r2SCAN run on Ni3CuInBi intermetallic [P3m1] finished: density of states within about 0.2 eV of the Fermi level = 0.453 states/eV per atom
r2SCAN+rVV10 run on WAl8 intermetallic [I4/mmm], (001)-plane biaxial strain: +2%, cell clamped out of plane finished: density of states within about 0.2 eV of the Fermi level = 0.461 states/eV per atom, energy relative to the unstrained cell = 9.491 meV/atom, mean in-plane stress, positive in tension = 4.663 GPa
HSE06 run on monoclinic scandium oxyfluoride [P21/c] finished: theoretical band gap = 6.3 eV
r2SCAN+D3(BJ)-ATM run on C4H10N2O4 [Pccn], +2% biaxial strain in the (010) plane finished: theoretical band gap = 5.7 eV